DFT results

With B2GP-PLYP-D3(BJ)//ωB97X-D3(BJ), we obtain for the gas-phase dissociation NbCl3 → NbCl2 + Cl (remark: not checked against measurements) a bond dissociation energy at 0 K of 4.31 eV.
With ωB97M-V//ωB97X-D3(BJ), we obtain for the gas-phase dissociation BuPO3H2 → CH3CH2CH2CH2P(O)OH + OH (parent molecule: butylphosphonic acid) (remark: not checked against measurements) a bond dissociation energy at 0 K of 5.12 eV.